Simulation summary

Compound, Case, Functional, Remark, Result
"Ge–Kr pair (neutral atoms, isolated)", "lowest state found, positive when the dipole vector (− to +) points toward Kr", scalar-relativistic r²SCAN, -, dipole moment μ at an interatomic distance of 2 Å 3.69 D; dipole moment μ at an interatomic distance of 2.2 Å 3.09 D; dipole moment μ at an interatomic distance of 2.4 Å 2.51 D; dipole moment μ at an interatomic distance of 2.6 Å 1.98 D; dipole moment μ at an interatomic distance of 2.8 Å 1.51 D
amorphous InGaZnO4 of low density (4.75 g/cm³), "O vacancy holding one H (charge 0; as H on metal; the missing O was bonded to 2 Ga and 1 Zn; nearest metals Zn at 1.7 Å, Ga at 1.7 Å, Ga at 2.7 Å, Ga at 3.6 Å and In at 3.8 Å)", HSE06 on r²SCAN geometries, not checked against measurements; a learned potential made the glass; it may ionize in a larger cell; this form is never the stable one in HSE06, "overall ESR hyperfine broadening from In, Ga and H nuclei (standard deviation σ) 97.1 mT; square root of the second central moment of the full EPR spectrum due to In, Ga and H hyperfine interactions without the nucleus contributing most 57.0 mT; effective fraction of the ~170-atom cell over which the spin is delocalised (participation ratio) 0.039"
electron-induced dipolar dissociation of gaseous InFBr2 into F⁻ and InBr2⁺, -, r²SCAN-D4//ωB97X-D3(BJ), not checked against measurements, reaction threshold energy from thermochemistry at 0 K 9.04 eV
clean Cu(111) surface, "Cl atom (bonded to 3 Cu of the surface; one of 2 alike) of reacted SOCl2 (split into OS (on Cu) and 2 × Cl (on Cu)), areal coverage of 1.14 per square nanometer", PBEsol ΔSCF on r²SCAN+rVV10 geometries, other products may be lower, BE(Cl 2p3/2) relative to the Fermi edge with single-line experimental calibration 198.35 eV